Task: estimate the GGA-PBEsol result for TaNbCN [No. 160] (biaxially strained by +2% in the (10-10) plane).
Answer: cell length c 15.68 Å, volumetric mass density 11.19 g/cm³, mean NN distance 2.179 Å, min. Nb–1NN distance 2.167 Å, longest center-to-vertex distance in the Nb coordination polyhedron 2.340 Å and out-of-plane strain ε_⊥ for the (10-10) orientation -1.318 %

Q: What does r²SCAN give for PbTi2SiO6 [No. 99] (remark: doubtful)?
A: The cell length c is 4.907 Å and the Si-site bond length averaged over the 4 nearest neighbours is 1.930 Å.

Task: estimate the r²SCAN result for LiAlTi2O6 [No. 25] (remark: doubtful: two programs disagree under PBEsol).
Answer: cell length c 4.572 Å

Task: estimate the GGA-PBEsol result for InGaO3 [No. 155] (biaxially strained by -1.5% in the (10-10) plane).
Answer: cell length c 13.71 Å, volumetric mass density 6.999 g/cm³, mean NN distance 2.010 Å, min. O–1NN distance 1.953 Å, longest center-to-vertex distance in the O coordination polyhedron 2.089 Å and out-of-plane strain ε_⊥ for the (10-10) orientation 1.409 %